First-principles data

According to PBE0-D3(BJ) on r2SCAN+rVV10 geometries, the reaction Si-O + H2 → Si-H + H-O of one molecule with one Si-O bond in standard-density a-SiO$_{2}$ network prepared by the bond-switch technique (attack at the Si of one SiO4 unit, 1.61 Å bond taken as typical, leaving O shared by 2 Si with a bridging angle of 146°) (remark: the glass is a bond-switching model) has a computed E$_{g}$(Γ) before the molecule arrives of 8.31 eV, a computed Γ–Γ gap of the periodic cell at the reactant-complex geometry of 8.36 eV, a computed Γ-point band gap of the cell at the transition state of 7.20 eV and a computed Γ–Γ gap of the periodic cell in the product configuration of 7.96 eV.